Calculated properties

- ZnCaAs (C2/m, monoclinic): GGA-PBEsol (remark: doubtful) mean electronic relative permittivity 13.08, long-wavelength refractive index (mean over directions) 3.617